Computed values

When Ag2SiS3 in Cmc2_1, No. 36 is calculated with DFT (r2SCAN), the single-crystal elastic constant C11 is 61.6 GPa, the single-crystal elastic constant C12 is 51.6 GPa, the single-crystal elastic constant C13 is 38.1 GPa, the single-crystal elastic constant C22 is 92.1 GPa, the single-crystal elastic constant C23 is 55.4 GPa and the single-crystal elastic constant C33 is 92.0 GPa.
We ran r2SCAN+rVV10 and r2SCAN on Al2Cu2Te3Se in C2, No. 5 and found that its single-crystal elastic constant C11 is 101 GPa, its single-crystal elastic constant C12 is 50.1 GPa, its single-crystal elastic constant C13 is 38.0 GPa, its single-crystal elastic constant C22 is 84.7 GPa, its single-crystal elastic constant C23 is 50.0 GPa and its single-crystal elastic constant C33 is 98.3 GPa.
When AlAgLa2S5 in Cmc2_1, No. 36 is calculated with DFT (r2SCAN), the single-crystal elastic constant C44 is 21.1 GPa, the single-crystal elastic constant C55 is 42.7 GPa and the single-crystal elastic constant C66 is 32.7 GPa.
When CaB3O6H in Pna2_1, No. 33 is calculated with DFT (r2SCAN), the single-crystal elastic constant C44 is 57.4 GPa, the single-crystal elastic constant C55 is 47.1 GPa and the single-crystal elastic constant C66 is 57.0 GPa.